Crystal, Space group, Case, Theory, Remark, Result
Sn3Y2Sb, "I41/amd, #141", "Ge substitutional on Sn (Ge_{Sn}) (12-fold site), on 1 of 12 sublattice sites", DFT-r2SCAN, -, density of electronic states g(E) within roughly 0.4 eV on either side of the Fermi level 0.339 states/eV per atom
Mg2PtPd, Cmmm, "neutral Mg vacancy, 32-atom cell", r2SCAN+SOC, -, density of electronic states g(E) within roughly 0.4 eV on either side of the Fermi level 0.229 states/eV per atom
Ti5Si, Cmmm, -, DFT (LDA), -, density of electronic states g(E) within roughly 0.4 eV on either side of the Fermi level 1.345 states/eV per atom
rock-salt GaP, "Fm-3m, #225", -, MN12-SX, "doubtful: the k-mesh, or the interpolation on it, may be too coarse", density of electronic states g(E) within roughly 0.4 eV on either side of the Fermi level 0.406 states/eV per atom
L21 AlCo2Nb, -, "Ir substitutional on Co (Ir_{Co}), on 1 of 16 sublattice sites", optB88-vdW, -, density of electronic states g(E) within roughly 0.4 eV on either side of the Fermi level 0.579 states/eV per atom; DOS spin polarization near EF -0.99 %; total spin magnetic moment of the cell 15.85 μ_B; largest single-site spin moment (m_max) 1.061 μ_B
Mo3TiS6Te2, "P1, #1", "neutral S-site vacancy (V_{S}) (site 5 of 6), 24-atom host supercell", DFT (LDA), -, density of electronic states g(E) within roughly 0.4 eV on either side of the Fermi level 0.547 states/eV per atom
InAg2Sr5, "Fmmm, #69", "neutral In-on-Ag antisite defect (In_{Ag}) (site 2 of 2), 32-atom host supercell", DFT-r2SCAN, doubtful: a label or description may not fit the structure that was computed, density of electronic states g(E) within roughly 0.4 eV on either side of the Fermi level 0.755 states/eV per atom
AuNiSr2N, "P4/mmm, #123", "neutral H in an interstitial position (H_{i}), 30-atom host supercell", OFR2, -, density of electronic states g(E) within roughly 0.4 eV on either side of the Fermi level 0.497 states/eV per atom
AuSn3Sb2, I4/mmm, "neutral Au vacancy, 30-atom cell", DFT-r2SCAN, -, density of electronic states g(E) within roughly 0.4 eV on either side of the Fermi level 0.466 states/eV per atom
RuPt2CuAl2, P-4m2, "neutral Cu interstitial, 24-atom cell", vdW-DF2, -, density of electronic states g(E) within roughly 0.4 eV on either side of the Fermi level 0.656 states/eV per atom
Ag2Au2Sr, "I4/mmm, #139", "Cu substitutional on Ag (Cu_{Ag}), on 1 of 10 sublattice sites", BEEF-vdW, -, density of electronic states g(E) within roughly 0.4 eV on either side of the Fermi level 0.344 states/eV per atom
SnSc3O, "Pm-3m, #221", -, DFT-HSE06, -, density of electronic states g(E) within roughly 0.4 eV on either side of the Fermi level 0.787 states/eV per atom